Calculated properties

YCu$_3$O$_4$ (110) (#223) (CuO$_2$ termination above Cu and, on the other side, Cu termination above YO$_2$) was studied in r²SCAN, where its mean surface energy equals 1.10 J/m² and its mean tensile surface stress averaged over directions equals 0.4 N/m.
Within r²SCAN, YV$_2$Al$_{20}$ (100) (#227) (4 Al termination above Al and, on the other side, 2 Al termination above YAl$_4$) is found to have a mean surface energy of 1.19 J/m² and a mean tensile surface stress averaged over directions of 2.6 N/m.